First-principles data

[r2SCAN with spin–orbit coupling] SnAg2SeS2 [Cmc2_1], electrons (remark: The undoped crystal's own electrons and holes change the coefficient by 10 μV/K or more up to 10¹⁸ per cm³ at 600 K and up to 10¹⁹ at 900 K, and the second set's often at heavier doping and lower temperature too. Those values hang on the gap, and on giving electrons and holes the same relaxation time. r2SCAN usually makes a gap too narrow. HSE06 gives these bands a gap of 1.04 eV): 600 K Seebeck coefficient when doped to 1e+18 carriers per cubic centimeter = -285 μV K⁻¹, 600 K Seebeck coefficient when doped to 1e+19 carriers per cubic centimeter = -139 μV K⁻¹, 600 K Seebeck coefficient when doped to 1e+20 carriers per cubic centimeter = -50 μV K⁻¹
[r2SCAN with spin–orbit coupling] InSrAs [Pnma], electrons (remark: The undoped crystal's own electrons and holes change the coefficient by 10 μV/K or more up to 10²⁰ per cm³ at 300 K, up to 10²¹ at 600 K and up to 10²¹ at 900 K, and the second set's often at heavier doping and lower temperature too. Those values hang on the overlap, and on giving electrons and holes the same relaxation time. r2SCAN can close a real gap. HSE06 gives these bands no gap): 600 K Seebeck coefficient when doped to 1e+18 carriers per cubic centimeter = -7 μV K⁻¹, 600 K Seebeck coefficient when doped to 1e+19 carriers per cubic centimeter = -8 μV K⁻¹, 600 K Seebeck coefficient when doped to 1e+20 carriers per cubic centimeter = -16 μV K⁻¹, 600 K Seebeck coefficient when doped to 1e+21 carriers per cubic centimeter = -42 μV K⁻¹
[DFT-HSE06] elpasolite HoNaCs2Cl6, electrons: 600 K Seebeck coefficient when doped to 1e+18 carriers per cubic centimeter = -736 μV K⁻¹, 600 K Seebeck coefficient when doped to 1e+19 carriers per cubic centimeter = -538 μV K⁻¹, 600 K Seebeck coefficient when doped to 1e+20 carriers per cubic centimeter = -342 μV K⁻¹, 600 K Seebeck coefficient when doped to 1e+21 carriers per cubic centimeter = -159 μV K⁻¹
[HSE06 with spin–orbit coupling] alpha-aluminium hydride, holes: 600 K Seebeck coefficient when doped to 1e+18 carriers per cubic centimeter = 863 μV K⁻¹, 600 K Seebeck coefficient when doped to 1e+19 carriers per cubic centimeter = 665 μV K⁻¹, 600 K Seebeck coefficient when doped to 1e+20 carriers per cubic centimeter = 466 μV K⁻¹, 600 K Seebeck coefficient when doped to 1e+21 carriers per cubic centimeter = 267 μV K⁻¹
[HSE06 with spin–orbit coupling] Al2BaSi3O4N4 [Cmc2_1], holes: 600 K Seebeck coefficient when doped to 1e+18 carriers per cubic centimeter = 741 μV K⁻¹, 600 K Seebeck coefficient when doped to 1e+19 carriers per cubic centimeter = 542 μV K⁻¹, 600 K Seebeck coefficient when doped to 1e+20 carriers per cubic centimeter = 344 μV K⁻¹, 600 K Seebeck coefficient when doped to 1e+21 carriers per cubic centimeter = 150 μV K⁻¹
[r2SCAN with spin–orbit coupling] NaSCN·2H2O [C2/c], electrons: 600 K Seebeck coefficient when doped to 1e+18 carriers per cubic centimeter = -602 μV K⁻¹, 600 K Seebeck coefficient when doped to 1e+19 carriers per cubic centimeter = -406 μV K⁻¹, 600 K Seebeck coefficient when doped to 1e+20 carriers per cubic centimeter = -231 μV K⁻¹, 600 K Seebeck coefficient when doped to 1e+21 carriers per cubic centimeter = -108 μV K⁻¹
[r2SCAN with spin–orbit coupling] MgCd3S4 [P-43m], holes: 600 K Seebeck coefficient when doped to 1e+18 carriers per cubic centimeter = 728 μV K⁻¹, 600 K Seebeck coefficient when doped to 1e+19 carriers per cubic centimeter = 529 μV K⁻¹, 600 K Seebeck coefficient when doped to 1e+20 carriers per cubic centimeter = 333 μV K⁻¹, 600 K Seebeck coefficient when doped to 1e+21 carriers per cubic centimeter = 151 μV K⁻¹
[r2SCAN with spin–orbit coupling] Tl2TeBr6 [P4/mnc], holes: 600 K Seebeck coefficient when doped to 1e+18 carriers per cubic centimeter = 768 μV K⁻¹, 600 K Seebeck coefficient when doped to 1e+19 carriers per cubic centimeter = 570 μV K⁻¹, 600 K Seebeck coefficient when doped to 1e+20 carriers per cubic centimeter = 371 μV K⁻¹, 600 K Seebeck coefficient when doped to 1e+21 carriers per cubic centimeter = 166 μV K⁻¹
[r2SCAN with spin–orbit coupling] caesium bismuthide [Fm-3m], electrons (remark: The undoped crystal's own electrons and holes change the coefficient by 10 μV/K or more up to 10¹⁸ per cm³ at 900 K, and the second set's often at heavier doping and lower temperature too. Those values hang on the gap, and on giving electrons and holes the same relaxation time. r2SCAN usually makes a gap too narrow. HSE06 gives these bands a gap of 0.54 eV): 600 K Seebeck coefficient when doped to 1e+18 carriers per cubic centimeter = -354 μV K⁻¹, 600 K Seebeck coefficient when doped to 1e+19 carriers per cubic centimeter = -176 μV K⁻¹, 600 K Seebeck coefficient when doped to 1e+20 carriers per cubic centimeter = -95 μV K⁻¹
[HSE06 with spin–orbit coupling] Na3Al(HPO4)(PO4)(OH) [C2/m], electrons: 600 K Seebeck coefficient when doped to 1e+18 carriers per cubic centimeter = -500 μV K⁻¹, 600 K Seebeck coefficient when doped to 1e+19 carriers per cubic centimeter = -304 μV K⁻¹, 600 K Seebeck coefficient when doped to 1e+20 carriers per cubic centimeter = -128 μV K⁻¹
[r2SCAN with spin–orbit coupling] holmium monoarsenide [Fm-3m], holes (remark: The undoped crystal's own electrons and holes change the coefficient by 10 μV/K or more up to 10²⁰ per cm³ at 300 K, up to 10²¹ at 600 K and up to 10²¹ at 900 K, and the second set's often at heavier doping and lower temperature too. Those values, of which some even have their sign reversed, hang on the overlap, and on giving electrons and holes the same relaxation time. r2SCAN can close a real gap. In the DFT code and without spin-orbit coupling, HSE06 gives these bands no gap): 600 K Seebeck coefficient when doped to 1e+18 carriers per cubic centimeter = -14 μV K⁻¹, 600 K Seebeck coefficient when doped to 1e+19 carriers per cubic centimeter = -14 μV K⁻¹, 600 K Seebeck coefficient when doped to 1e+20 carriers per cubic centimeter = -11 μV K⁻¹, 600 K Seebeck coefficient when doped to 1e+21 carriers per cubic centimeter = 20 μV K⁻¹
[HSE06 with spin–orbit coupling] AlCuCOCl4 [P-1], holes (remark: The holes are so heavy that they may hop rather than move in bands, which the calculation assumes): 600 K Seebeck coefficient when doped to 1e+18 carriers per cubic centimeter = 803 μV K⁻¹, 600 K Seebeck coefficient when doped to 1e+19 carriers per cubic centimeter = 605 μV K⁻¹, 600 K Seebeck coefficient when doped to 1e+20 carriers per cubic centimeter = 406 μV K⁻¹, 600 K Seebeck coefficient when doped to 1e+21 carriers per cubic centimeter = 206 μV K⁻¹
[r2SCAN with spin–orbit coupling] calcium metagermanate wollastonite [P-1], electrons: 600 K Seebeck coefficient when doped to 1e+18 carriers per cubic centimeter = -484 μV K⁻¹, 600 K Seebeck coefficient when doped to 1e+19 carriers per cubic centimeter = -289 μV K⁻¹, 600 K Seebeck coefficient when doped to 1e+20 carriers per cubic centimeter = -118 μV K⁻¹
[r2SCAN with spin–orbit coupling] ordered ZnTe0.125Se0.875 [F-43m], holes: 600 K Seebeck coefficient when doped to 1e+18 carriers per cubic centimeter = 587 μV K⁻¹, 600 K Seebeck coefficient when doped to 1e+19 carriers per cubic centimeter = 390 μV K⁻¹, 600 K Seebeck coefficient when doped to 1e+20 carriers per cubic centimeter = 204 μV K⁻¹, 600 K Seebeck coefficient when doped to 1e+21 carriers per cubic centimeter = 74 μV K⁻¹
[r2SCAN with spin–orbit coupling] In2SeS2 [P-3m1], electrons (remark: The undoped crystal's own electrons and holes change the coefficient by 10 μV/K or more up to 10¹⁸ per cm³ at 600 K and up to 10¹⁹ at 900 K, and the second set's often at heavier doping and lower temperature too. Those values hang on the gap, and on giving electrons and holes the same relaxation time. r2SCAN usually makes a gap too narrow. HSE06 gives these bands a gap of 1.02 eV): 600 K Seebeck coefficient when doped to 1e+18 carriers per cubic centimeter = -491 μV K⁻¹, 600 K Seebeck coefficient when doped to 1e+19 carriers per cubic centimeter = -325 μV K⁻¹, 600 K Seebeck coefficient when doped to 1e+20 carriers per cubic centimeter = -146 μV K⁻¹, 600 K Seebeck coefficient when doped to 1e+21 carriers per cubic centimeter = -44 μV K⁻¹
[r2SCAN with spin–orbit coupling] AlCd2AgSe4 [I-42m], holes: 600 K Seebeck coefficient when doped to 1e+18 carriers per cubic centimeter = 728 μV K⁻¹, 600 K Seebeck coefficient when doped to 1e+19 carriers per cubic centimeter = 530 μV K⁻¹, 600 K Seebeck coefficient when doped to 1e+20 carriers per cubic centimeter = 336 μV K⁻¹, 600 K Seebeck coefficient when doped to 1e+21 carriers per cubic centimeter = 163 μV K⁻¹
[HSE06 with spin–orbit coupling] Cu2Ba2O3 [C2/m], electrons: 600 K Seebeck coefficient when doped to 1e+18 carriers per cubic centimeter = -753 μV K⁻¹, 600 K Seebeck coefficient when doped to 1e+19 carriers per cubic centimeter = -555 μV K⁻¹, 600 K Seebeck coefficient when doped to 1e+20 carriers per cubic centimeter = -361 μV K⁻¹, 600 K Seebeck coefficient when doped to 1e+21 carriers per cubic centimeter = -177 μV K⁻¹
[r2SCAN with spin–orbit coupling] Cs2LiScI6 [P-3m1], holes: 600 K Seebeck coefficient when doped to 1e+18 carriers per cubic centimeter = 707 μV K⁻¹, 600 K Seebeck coefficient when doped to 1e+19 carriers per cubic centimeter = 509 μV K⁻¹, 600 K Seebeck coefficient when doped to 1e+20 carriers per cubic centimeter = 315 μV K⁻¹, 600 K Seebeck coefficient when doped to 1e+21 carriers per cubic centimeter = 144 μV K⁻¹
[HSE06 with spin–orbit coupling] SnTi9O20 [C2/m], holes: 600 K Seebeck coefficient when doped to 1e+18 carriers per cubic centimeter = 660 μV K⁻¹, 600 K Seebeck coefficient when doped to 1e+19 carriers per cubic centimeter = 462 μV K⁻¹, 600 K Seebeck coefficient when doped to 1e+20 carriers per cubic centimeter = 266 μV K⁻¹, 600 K Seebeck coefficient when doped to 1e+21 carriers per cubic centimeter = 94 μV K⁻¹
[HSE06 with spin–orbit coupling] Ag5AsSe4 [P1], electrons: 600 K Seebeck coefficient when doped to 1e+18 carriers per cubic centimeter = -563 μV K⁻¹, 600 K Seebeck coefficient when doped to 1e+19 carriers per cubic centimeter = -368 μV K⁻¹, 600 K Seebeck coefficient when doped to 1e+20 carriers per cubic centimeter = -195 μV K⁻¹, 600 K Seebeck coefficient when doped to 1e+21 carriers per cubic centimeter = -88 μV K⁻¹
[r2SCAN with spin–orbit coupling] ordered CdTe0.5S0.5 [I-42d], electrons: 600 K Seebeck coefficient when doped to 1e+18 carriers per cubic centimeter = -314 μV K⁻¹, 600 K Seebeck coefficient when doped to 1e+19 carriers per cubic centimeter = -140 μV K⁻¹, 600 K Seebeck coefficient when doped to 1e+20 carriers per cubic centimeter = -44 μV K⁻¹
[HSE06 with spin–orbit coupling] Ga5CuS8 [P-42m], holes: 600 K Seebeck coefficient when doped to 1e+18 carriers per cubic centimeter = 745 μV K⁻¹, 600 K Seebeck coefficient when doped to 1e+19 carriers per cubic centimeter = 546 μV K⁻¹, 600 K Seebeck coefficient when doped to 1e+20 carriers per cubic centimeter = 348 μV K⁻¹, 600 K Seebeck coefficient when doped to 1e+21 carriers per cubic centimeter = 154 μV K⁻¹
[r2SCAN with spin–orbit coupling] Al2GeO4F2 [Pnma], electrons: 600 K Seebeck coefficient when doped to 1e+18 carriers per cubic centimeter = -482 μV K⁻¹, 600 K Seebeck coefficient when doped to 1e+19 carriers per cubic centimeter = -287 μV K⁻¹, 600 K Seebeck coefficient when doped to 1e+20 carriers per cubic centimeter = -116 μV K⁻¹
[r2SCAN with spin–orbit coupling] BeCdTe2 [Pmn2_1], holes: 600 K Seebeck coefficient when doped to 1e+18 carriers per cubic centimeter = 534 μV K⁻¹, 600 K Seebeck coefficient when doped to 1e+19 carriers per cubic centimeter = 340 μV K⁻¹, 600 K Seebeck coefficient when doped to 1e+20 carriers per cubic centimeter = 169 μV K⁻¹, 600 K Seebeck coefficient when doped to 1e+21 carriers per cubic centimeter = 48 μV K⁻¹
[r2SCAN with spin–orbit coupling] HgTeO3 [P-1], holes: 600 K Seebeck coefficient when doped to 1e+18 carriers per cubic centimeter = 699 μV K⁻¹, 600 K Seebeck coefficient when doped to 1e+19 carriers per cubic centimeter = 500 μV K⁻¹, 600 K Seebeck coefficient when doped to 1e+20 carriers per cubic centimeter = 304 μV K⁻¹, 600 K Seebeck coefficient when doped to 1e+21 carriers per cubic centimeter = 128 μV K⁻¹
[r2SCAN with spin–orbit coupling] TaN [I41md], holes (remark: The undoped crystal's own electrons and holes change the coefficient by 10 μV/K or more up to 10¹⁸ per cm³ at 600 K and up to 10¹⁹ at 900 K, and the second set's often at heavier doping and lower temperature too. Those values hang on the gap, and on giving electrons and holes the same relaxation time. r2SCAN usually makes a gap too narrow. HSE06 gives these bands a gap of 0.75 eV): 600 K Seebeck coefficient when doped to 1e+18 carriers per cubic centimeter = 399 μV K⁻¹, 600 K Seebeck coefficient when doped to 1e+19 carriers per cubic centimeter = 238 μV K⁻¹, 600 K Seebeck coefficient when doped to 1e+20 carriers per cubic centimeter = 103 μV K⁻¹
[HSE06 with spin–orbit coupling] Cu2BaP2S6 [P-1], electrons: 600 K Seebeck coefficient when doped to 1e+18 carriers per cubic centimeter = -660 μV K⁻¹, 600 K Seebeck coefficient when doped to 1e+19 carriers per cubic centimeter = -462 μV K⁻¹, 600 K Seebeck coefficient when doped to 1e+20 carriers per cubic centimeter = -268 μV K⁻¹, 600 K Seebeck coefficient when doped to 1e+21 carriers per cubic centimeter = -97 μV K⁻¹
[HSE06 with spin–orbit coupling] ULa6O12 [R-3], holes (remark: The holes are so heavy that they may hop rather than move in bands, which the calculation assumes): 600 K Seebeck coefficient when doped to 1e+18 carriers per cubic centimeter = 839 μV K⁻¹, 600 K Seebeck coefficient when doped to 1e+19 carriers per cubic centimeter = 641 μV K⁻¹, 600 K Seebeck coefficient when doped to 1e+20 carriers per cubic centimeter = 442 μV K⁻¹, 600 K Seebeck coefficient when doped to 1e+21 carriers per cubic centimeter = 240 μV K⁻¹
[r2SCAN with spin–orbit coupling] magnesium selenate [Pnma], electrons: 600 K Seebeck coefficient when doped to 1e+18 carriers per cubic centimeter = -508 μV K⁻¹, 600 K Seebeck coefficient when doped to 1e+19 carriers per cubic centimeter = -312 μV K⁻¹, 600 K Seebeck coefficient when doped to 1e+20 carriers per cubic centimeter = -136 μV K⁻¹
[HSE06 with spin–orbit coupling] CaGaO(BO3) [Ccc2], electrons: 600 K Seebeck coefficient when doped to 1e+18 carriers per cubic centimeter = -497 μV K⁻¹, 600 K Seebeck coefficient when doped to 1e+19 carriers per cubic centimeter = -302 μV K⁻¹, 600 K Seebeck coefficient when doped to 1e+20 carriers per cubic centimeter = -127 μV K⁻¹
[r2SCAN with spin–orbit coupling] sodium hexahydroxyplatinate(IV) [P-3], holes (remark: The holes are so heavy that they may hop rather than move in bands, which the calculation assumes): 600 K Seebeck coefficient when doped to 1e+18 carriers per cubic centimeter = 831 μV K⁻¹, 600 K Seebeck coefficient when doped to 1e+19 carriers per cubic centimeter = 633 μV K⁻¹, 600 K Seebeck coefficient when doped to 1e+20 carriers per cubic centimeter = 434 μV K⁻¹, 600 K Seebeck coefficient when doped to 1e+21 carriers per cubic centimeter = 232 μV K⁻¹
[HSE06 with spin–orbit coupling] SrYAgTe2S [Cmcm], holes: 600 K Seebeck coefficient when doped to 1e+18 carriers per cubic centimeter = 561 μV K⁻¹, 600 K Seebeck coefficient when doped to 1e+19 carriers per cubic centimeter = 366 μV K⁻¹, 600 K Seebeck coefficient when doped to 1e+20 carriers per cubic centimeter = 185 μV K⁻¹, 600 K Seebeck coefficient when doped to 1e+21 carriers per cubic centimeter = 47 μV K⁻¹